Simulation summary

With HSE, we obtain for interstitial C near the SiO2/4H-SiC interfaces on both polar faces (model 3) (4H-SiC(000-1)/a-SiO2, C face, interface 2, 5.0 Å into a-SiO2, with 1 O + 1 Si nearest neighbours in charge state +2 and 1 O + 2 Si in charge state -2) (remark: one site in one model) a net spin polarization N↑ − N↓ in charge state +1 of 1 μ_B, a closest-neighbor bond length of the C atom, to O, charge state +1 of 1.168 angstrom, a q_IAO(C), charge state +1 of -0.03 e and a largest Hirshfeld-projected spin on any one atom, an O atom, charge state +1 of 0.41 μ_B.